{"formula": "gaseous InF(OH)2", "case": "name: fluorodihydroxoindium", "xc": "binary-encounter-Bethe (BEB) theory on G0W0 levels//ωB97X-D3(BJ)", "remark": "not checked against measurements", "total electron-impact ionization cross section at 100 eV [Å²]": 9.28, "total electron-impact ionization cross section at 200 eV [Å²]": 8.27, "total electron-impact ionization cross section at 500 eV [Å²]": 5.38, "total electron-impact ionization cross section at 1000 eV [Å²]": 3.41}